Computed values

Formula	System	Functional	Remark	Result
reaction Cu(dmap)2* + H* → Cu(dmap)* + Hdmap* on Cu(111)	Hdmap: 1-dimethylamino-2-propanol, dmap: 1-dimethylamino-2-propoxide	rev-vdW-DF2	the saddle is only one stage's, and another may be higher; DFT didn't follow the whole path	r(Cu···O) of the scissile bond in the transition structure 1.95 Å; oxygen-hydrogen distance in the activated complex (bond being formed) 1.49 Å; imaginary frequency of the transition state (magnitude, rigid slab) 1057 cm-1; Q_ads^TS (Bader, net) -0.32 e; zero-point energy correction to the forward activation energy -0.08 eV
reaction Cu(dmap)2* → Cu(dmap)* + dmap* on Al-terminated θ-CuAl2(001) precovered with 3.8 CH3 per nm²	1.83 nm² cell, dmap: 1-dimethylamino-2-propoxide	rev-vdW-DF2	the saddle has no imaginary mode on a rigid slab; the surface itself rearranges; the layer rearranges into a higher form than its reference, and a lower one may exist; the search may have missed a lower arrangement of the layer	r(Cu···O) of the scissile bond in the transition structure 2.53 Å; Q_ads^TS (Bader, net) -2.41 e; zero-point energy correction to the forward activation energy -0.01 eV